ωB97M-V//r2SCAN+rVV10 predicts that the reaction Cd* + 2 F* + 2 H2(g) → Cd vacancy + CdH2(g) + 2 HF(g) at a top Cd atom (originally bonded to 7 F) on (111)-oriented CdF2 surface (1.50 nm² cell) (remark: r2SCAN+rVV10 missed its lab check on which materials etch) has an overall reaction energy per atom removed of 5.00 eV.

HSE06-D3(BJ)//r2SCAN+rVV10 gives the reaction Hf* + 4 F* + 4 Si(CH3)3(OCH3)(g) → Hf vacancy + Hf(OCH3)4(g) + 4 SiF(CH3)3(g) at a top Hf atom (originally bonded to 6 F) on (-111)-oriented HfF4 surface (1.78 nm² cell) (remark: r2SCAN+rVV10 missed its lab check on which materials etch) an overall reaction energy per atom removed of 2.46 eV.

ωB97M-V//r2SCAN+rVV10 predicts that the reaction Hf* + 4 F* + 2 HNMe2(g) → Hf vacancy + HfF2(NMe2)2(g) + 2 HF(g) at a top Hf atom (originally bonded to 6 F; already out on the surface, 6.3 Å from its lattice site) on F-covered monoclinic HfO2(-111), 18.3 F atoms/nm² (in a rebuilt form of the surface, 1.31 nm² cell) (remark: r2SCAN+rVV10 missed its lab check on which materials etch; the surface has many rebuilt forms, and lower ones may exist; the surface is metastable, as it has a lower form) has an overall reaction energy per atom removed of 4.84 eV.

HSE06-D3(BJ)//r2SCAN+rVV10 gives the etch reaction NiF2(s) + H(Me2amd)(g) → NiF(Me2amd)(g) + HF(g) (Me2amd = N,N'-dimethylacetamidinate) of bulk solid NiF2 in P42/mnm (remark: only r2SCAN+rVV10 has a lab check's verdict) an overall reaction energy per atom removed of 2.82 eV.

ωB97M-V//r2SCAN+rVV10 predicts that the etch reaction BaF2(s) + H(Me2amd)(g) → BaF(Me2amd)(g) + HF(g) (Me2amd = N,N'-dimethylacetamidinate) of bulk solid BaF2 in Fm-3m (remark: only r2SCAN+rVV10 has a lab check's verdict) has an overall reaction energy per atom removed of 4.76 eV.

RPBE//r2SCAN+rVV10 predicts that the reaction Co* + 2 CF3COOH(g) → Co vacancy holding 2 H + Co(CF3COO)2(g) at a top Co atom (originally bonded to 5 O) on clean CoO(100) slab (1.42 nm² cell) (remark: r2SCAN+rVV10 missed its lab check on which materials etch; a structure isn't fully relaxed; its electronic state is in doubt) has an overall reaction energy per atom removed of 0.04 eV.

r2SCAN+rVV10 predicts that the reaction Sn* + 4 F* + 2 Ga(NMe2)3(g) → Sn vacancy + SnF2(NMe2)2(g) + 2 GaF(NMe2)2(g) at a top Sn atom (originally bonded to 5 O and 1 F) on fluorine-terminated rutile SnO2(110) at 9.3 F nm⁻² (1.29 nm² cell) (remark: this method missed its lab check on which materials etch; sensitive to the slab's thickness) has an overall reaction energy per atom removed of 5.33 eV.

HSE06-D3(BJ)//r2SCAN+rVV10 gives the etch reaction CuCl(s) + PEt3(g) → CuCl(PEt3)(g) of bulk solid CuCl in F-43m (remark: only r2SCAN+rVV10 has a lab check's verdict) an overall reaction energy per atom removed of 0.12 eV.

rev-vdW-DF2//r2SCAN+rVV10 gives the reaction Mo* + 2 CO(g) → Mo(CO)2(g) at the added Mo atom (originally bonded to 4 Mo) on Mo(110) + adatom (1.75 nm² cell) (remark: not checked against measurements) an overall reaction energy per atom removed of 2.36 eV.

RPBE//r2SCAN+rVV10 gives the etch reaction SnF4(s) + 2 PEt3(g) → SnF4(PEt3)2(g) of bulk SnF4 in I4/mmm (remark: only r2SCAN+rVV10 has a lab check's verdict) an overall reaction energy per atom removed of -1.40 eV.

HSE06-D3(BJ)//r2SCAN+rVV10 predicts that the reaction Zr* + 4 F* + 3 CF3COOH(g) → ZrF(CF3COO)3(g) + 3 HF(g) at the added Zr atom (originally bonded to 6 F) on β-ZrF4(100) bearing one additional ZrF4 unit (1.54 nm² cell) (remark: r2SCAN+rVV10 missed its lab check on which materials etch) has an overall reaction energy per atom removed of 2.28 eV.

rev-vdW-DF2//r2SCAN+rVV10 gives the reaction Ga* + 3 HCl(g) + NMe3(g) → Ga vacancy holding 3 H + GaCl3(NMe3)(g) at a top Ga atom (originally bonded to 3 O) on bare (010) face of beta-phase Ga2O3 (1.37 nm² cell) (remark: not checked against measurements; the surface is metastable, as it has a lower form) an overall reaction energy per atom removed of -5.28 eV.

r2SCAN+rVV10 gives the reaction Ga* + 3 F* + 3 HCOOH(g) → Ga vacancy + Ga(HCOO)3(g) + 3 HF(g) at a top Ga atom (originally bonded to 5 F) on amorphous GaF3 (a-GaF3) (1.39 nm² cell) (remark: this method missed its lab check on which materials etch; one site of one small amorphous model) an overall reaction energy per atom removed of 2.37 eV.

r2SCAN+rVV10 predicts that the reaction Zn* + 2 F* + 2 THF(g) → Zn vacancy + ZnF2(THF)2(g) at a top Zn atom (originally bonded to 5 F) on ZnF2(110) (1.65 nm² cell) (remark: not checked against measurements) has an overall reaction energy per atom removed of 2.28 eV.

r2SCAN+rVV10 gives the reaction Al* + 3 F* + SiCl4(g) → Al vacancy + AlF2Cl(g) + SiFCl3(g) at a top Al atom (originally bonded to 6 F) on α-AlF3(01-12) at its sixfold site (1.92 nm² cell) (remark: this method missed its lab check on which materials etch) an overall reaction energy per atom removed of 5.43 eV.

rev-vdW-DF2//r2SCAN+rVV10 gives the reaction Al* + 3 F* + DME(g) → Al vacancy + AlF3(DME)(g) (DME = 1,2-dimethoxyethane) at a top Al atom (originally bonded to 3 F and 3 O) on fluorinated α-Al2O3(0001) with 10.2×10¹⁴ F/cm² (in a rebuilt form of the surface, 1.37 nm² cell) (remark: not checked against measurements; the surface has many rebuilt forms, and lower ones may exist) an overall reaction energy per atom removed of 2.60 eV.

HSE06-D3(BJ)//r2SCAN+rVV10 gives the etch reaction FeF3(s) + HCl(g) → FeF2Cl(g) + HF(g) of bulk solid FeF3 in R-3c (remark: only r2SCAN+rVV10 has a lab check's verdict) an overall reaction energy per atom removed of 2.28 eV.

rev-vdW-DF2//r2SCAN+rVV10 predicts that the etch reaction CuCl2(s) + CF3COOH(g) → CuCl(CF3COO)(g) + HCl(g) of bulk solid CuCl2 in C2/m (remark: only r2SCAN+rVV10 has a lab check's verdict) has an overall reaction energy per atom removed of 1.80 eV.

rev-vdW-DF2//r2SCAN+rVV10 predicts that the reaction In* + 3 F* + 3 CH3SH(g) → In vacancy + In(SCH3)3(g) + 3 HF(g) at a top In atom (originally bonded to 6 F) on InF3(01-12) (1.17 nm² cell) (remark: r2SCAN+rVV10 missed its lab check on which materials etch) has an overall reaction energy per atom removed of 3.26 eV.

HSE06-D3(BJ)//r2SCAN+rVV10 gives the reaction Pb* + 2 F* + 2 Ga(NMe2)3(g) → Pb vacancy + Pb(NMe2)2(g) + 2 GaF(NMe2)2(g) at a top Pb atom (originally bonded to 7 F) on PbF2 (β polymorph), (111) surface (1.35 nm² cell) (remark: r2SCAN+rVV10 missed its lab check on which materials etch; may include a rearrangement of the surface; the vacancy's form may be peculiar to r2SCAN+rVV10) an overall reaction energy per atom removed of 3.47 eV.

r2SCAN+rVV10 gives the etch reaction 1/2 La2O3(s) + 3 HCl(g) + pyridine(g) → LaCl3(py)(g) + 1.5 H2O(g) (py = pyridine) of bulk solid La2O3 in P-3m1 an overall reaction energy per atom removed of -0.86 eV.

ωB97M-V//r2SCAN+rVV10 predicts that the reaction Mg* + 2 F* + 2 Zn(C2H5)2(g) → Mg vacancy + Mg(C2H5)2(g) + 2 ZnF(C2H5)(g) at a top Mg atom (originally bonded to 5 F) on (110)-oriented MgF2 surface (1.58 nm² cell) (remark: r2SCAN+rVV10 missed its lab check on which materials etch) has an overall reaction energy per atom removed of 7.90 eV.

RPBE//r2SCAN+rVV10 predicts that the reaction Sr* + 2 F* + HNMe2(g) → Sr vacancy + SrF(NMe2)(g) + HF(g) at a top Sr atom (originally bonded to 7 F) on (111)-oriented SrF2 surface (1.29 nm² cell) (remark: r2SCAN+rVV10 missed its lab check on which materials etch) has an overall reaction energy per atom removed of 6.74 eV.

RPBE//r2SCAN+rVV10 gives the etch reaction Co(s) + 2 Hhfac(g) → Co(hfac)2(g) + H2(g) of Co bulk crystal in P63/mmc (remark: only r2SCAN+rVV10 has a lab check's verdict; another spin state is close in energy) an overall reaction energy per atom removed of 0.62 eV.

HSE06-D3(BJ)//r2SCAN+rVV10 gives the etch reaction FeCl2(s) + 2 CH3CN(g) → FeCl2(CH3CN)2(g) of bulk solid FeCl2 in C2/m (remark: only r2SCAN+rVV10 has a lab check's verdict) an overall reaction energy per atom removed of 0.57 eV.

rev-vdW-DF2//r2SCAN+rVV10 predicts that the reaction Ag* + Cl* + HI(g) → Ag vacancy + AgI(g) + HCl(g) at a top Ag atom (originally bonded to 4 Cl) on AgCl(100) (1.81 nm² cell) (remark: r2SCAN+rVV10 missed its lab check on which materials etch; the whole slab distorted, so it may not be the real surface) has an overall reaction energy per atom removed of 1.79 eV.

HSE06-D3(BJ)//r2SCAN+rVV10 gives the reaction Pd* + 2 Cl* + 2 HNMe2(g) → Pd vacancy + Pd(NMe2)2(g) + 2 HCl(g) at a top Pd atom (originally bonded to 4 Cl) on α-PdCl2, (110) surface (1.55 nm² cell) (remark: r2SCAN+rVV10 missed its lab check on which materials etch) an overall reaction energy per atom removed of 6.57 eV.

r2SCAN+rVV10 gives the reaction W* + 2 CO(g) → W(CO)2(g) at the added W atom (originally bonded to 4 W) on W(110) with an adatom (1.77 nm² cell) (remark: not checked against measurements) an overall reaction energy per atom removed of 3.29 eV.

RPBE//r2SCAN+rVV10 predicts that the reaction Li* + F* + CH3SH(g) → Li vacancy + Li(SCH3)(g) + HF(g) at a top Li atom (originally bonded to 5 F) on (100)-oriented LiF surface (1.18 nm² cell) (remark: r2SCAN+rVV10 missed its lab check on which materials etch) has an overall reaction energy per atom removed of 4.05 eV.

RPBE//r2SCAN+rVV10 gives the etch reaction CuBr(s) + NH3(g) → CuBr(NH3)(g) of bulk solid CuBr in F-43m (remark: only r2SCAN+rVV10 has a lab check's verdict) an overall reaction energy per atom removed of -0.25 eV.

ωB97M-V//r2SCAN+rVV10 predicts that the etch reaction MnCl2(s) + 2 PF3(g) → MnCl2(PF3)2(g) of bulk solid MnCl2 in R-3m (remark: only r2SCAN+rVV10 has a lab check's verdict) has an overall reaction energy per atom removed of 1.94 eV.

r2SCAN+rVV10 predicts that the etch reaction ZnCl2(s) + Htfac(g) → ZnCl(tfac)(g) + HCl(g) (tfac = trifluoroacetylacetonate) of bulk solid ZnCl2 in Pna21 has an overall reaction energy per atom removed of 1.73 eV.